Simulation summary

rev-vdW-DF2 predicts that Sn7ZnO8 (Cm) has a mean distance from the Zn site to its 2 nearest neighbours of 1.990 Å.